Simulation summary

## RhZr₂Mg (P4mm), +1% uniaxial strain along [110]
DFT-r2SCAN results
lowest ω_opt(Γ) (< 0 if imaginary): 123.7 cm-1